GdMgAlSiN4 (space group I-4, no. 82), (110) facet; r²SCAN (remark: may be polar); surface energy: 2.1 J m-2
ThFeGe2 (space group P21/m, no. 11), (001) facet; r²SCAN; surface energy: 1.1 J m-2